First-principles data

Q: What does DFT-LDA give for Cl_N in rock salt GaN (space group Fm3̄m, cubic) (1 out of 27) (remark: doubtful: it includes the strain energy of another functional's geometry)?
A: The substitution energy E_sub is 2.32 eV.